The H-Sr pair (H_i–Sr_Hf) in monoclinic hafnium dioxide (space group P2_1/c, no. 14) (spin-polarized, total moment 1 μB at charge state 0 and 0 μB at charge state -1) was studied in DD-r²SCAN (remark: one charge is never the lowest (negative U); from an extrapolated curve; such barriers missed their lab check, and real ones can be far lower), where its Marcus capture barrier (electron capture at charge 0) equals 2.20 eV. S on Si's site next to interstitial N in diamond cubic Si (space group Fd-3m) (net spin 0 μB at charge +1 and 1 μB at charge 0) was studied in r2SCAN (remark: depends on the cell's size; such barriers missed their lab check, and real ones can be far lower), where its Marcus capture barrier (electron capture at charge +1) equals 0.00 eV.